Calculated properties

Zn_6 on clean rutile TiO2(110), adsorbed without reacting with the surface by r²SCAN+rVV10 (remark: this method missed its lab check; depends on the slab's thickness; the flat form isn't level) => energy difference between heaped or upright and flat-lying structures (former minus latter) 0.11 eV
a 2-atom Ni cluster on bare RuO2(110), unreacted with the surface by RPBE (remark: the same calculation in r2SCAN+rVV10 missed its lab check; rests on an intact structure that is metastable against reacting with the surface; the slab's magnetism may be an artefact) => energy difference between heaped or upright and flat-lying structures (former minus latter) 1.23 eV